At the r²SCAN+U level, tetragonal Mn2SiO5 (I4_1/a) shows a density of 4.07 g/cc.
According to r²SCAN, orthorhombic CoNbY (Pnma) has a density of 6.97 g/cc, an energy relative to the most stable decomposition products of 65 meV atom⁻¹, an E_coh of 5.11 eV/atom and a DOS at E_F of 0.86 per eV per atom.
According to r²SCAN+U+rVV10, triclinic CoSbF6 (P-1) has a density of 4.33 g/cc and an energy relative to the most stable decomposition products of 57 meV atom⁻¹.
At the r²SCAN+rVV10 level, monoclinic TaO5N (C2/c) shows a density of 5.40 g/cc, an energy relative to the most stable decomposition products of 22 meV atom⁻¹ and an E_coh of 5.56 eV/atom.